Simulation summary

Pm-3m ScRh3(100) on I4/mmm Rb2CaH4(001) was studied in r2SCAN+rVV10 (remark: this method failed a lab check: work of separation), where its ideal work of separation equals 1.16 J/m2.